First-principles data

A Tm atom occupying a Sr lattice site in Sr3Sc2O6 (I4/mmm) (site 2a at 0 0 0, in the growth that favours it most) was studied in r²SCAN with HSE06 band edges, where its defect formation energy with EF halfway between the VBM and CBM equals -1.14 eV.